First-principles data

At the r2SCAN level, a La-for-Hf substitution adjacent to a N-for-O substitution in HfZrO4 (space group Pc, monoclinic) (polar orthorhombic phase, Hf and Zr in alternate (001) planes, charge 0, at a 4-fold site of O, C1 symmetry) shows a bond length N-O (at the defect) of 1.518 Å and a net spin moment of 0 μB. At the RPBE on rescaled r2SCAN geometries level, tetragonal TiTaN2 (space group I4_1/amd, tetragonal) shows a formation energy of -1.12 eV/atom.